Computed values

According to PET-OMat-S (machine-learned potential), Fe6CoPd5 (No. 71) has a shear modulus (Hill average) of 68.96 GPa, a Young's modulus (Hill average) of 178.6 GPa, a Poisson's ratio (Hill average) of 0.295, a longitudinal speed of sound in a polycrystal of 4.980 km/s, a transverse speed of sound in a polycrystal of 2.686 km/s and an elastic Debye temperature of 375.7 K.